Computed values

## HfO2 (Pca21), interstitial Mn
r2SCAN with HSE06 band edges results
remark: further charges may be stable
E$_{ZPL}$ (hole capture, initial charge +1): 3.53 eV
relaxation energy for hole capture in charge state +1: 1.48 eV
avg. phonon energy (h⁺ capture at q = +1): 46 meV
lower bound to the Huang-Rhys S factor for hole capture at a centre in charge state +1: 32.0
classical energy barrier for hole capture by multiphonon emission at charge +1: 0.70 eV
PL band maximum ħω_max for radiative capture of a VBM hole in charge state +1: 2.04 eV

## La4Bi2O9 (P1), Pb on Bi's site, site 1a at 0.62 0.08 0.32, in the growth that favours it most
r2SCAN with HSE06 band edges results
remark: further charges may be stable
defect formation energy at the valence band maximum (q = 0): 0.57 eV
defect formation energy at the valence band maximum (q = -1): 1.55 eV

## α-VO(SO4) (P4/n), (001) surface, ending in O over 4 O, from the bulk band edges
hybrid DFT (HSE06) results
CBM depth below vacuum: 4.75 eV

## CuZn2AlS4 (I-42m), Cu vacancy, in the growth that favours it most
r2SCAN with HSE06 band edges results
defect formation energy at the valence band maximum (q = +1): 1.86 eV
defect formation energy at the valence band maximum (q = 0): 1.09 eV
defect formation energy at the valence band maximum (q = -1): 1.27 eV